{"compound": "PdAuSb2", "space_group": "P-3m1", "system": "(10-10) surface, 11.1 Å film", "method": "r2SCAN", "E_surf [J m⁻²]": 0.56}